{"compound": "PdGaF6", "space_group": "P-1", "system": "neutral Ga vacancy, 32-atom cell", "method": "r2SCAN", "mean radial displacement of the defect's first coordination shell (positive outward) [angstrom]": 0.185, "maximum atomic displacement in the host lattice [angstrom]": 0.314}
{"compound": "CoNi5Si6", "space_group": "Pmm2", "system": "neutral Si-on-Ni antisite (site 2 of 5), 48-atom cell", "method": "r2SCAN", "mean radial displacement of the defect's first coordination shell (positive outward) [angstrom]": 0.021, "maximum atomic displacement in the host lattice [angstrom]": 0.151}